Calculated properties

| Crystal | Space group | Functional | Result |
|---|---|---|---|
| Ca₂(CN₂)F₂ | P3̄m1, trigonal | G0W0@r2SCAN | computed G₀W₀ quasiparticle band gap 6.80 eV |
| TlYTeSe | P6₃mc, hexagonal | r2SCAN+rVV10 | total magnetic moment per atom 0.00 μB per atom |
| 3R-AgNiO2 | R-3m | r2SCAN | crystallographic density D_x 7.29 g cm⁻³; energy above the convex hull of competing phases -43 meV per atom; cohesion energy 4.11 eV atom⁻¹; total density of states (TDOS) at E_F 0.41 per eV per atom |
| Ti₇Co₆Sn₇ | R3, rhombohedral | r2SCAN | total magnetic moment per atom 0.00 μB per atom |